Computed values

## beta-Ti3Au (110) surface, terminated by half a layer of Au over Ti
r²SCAN results
work function: 3.94 eV

## Sr3MnSn2O9 (P-3m1), (10-10) surface, ending in half a plane of O over SrSnO, 2 O and SrSnO, from the bulk band edges
HSE results
electron affinity: 5.19 eV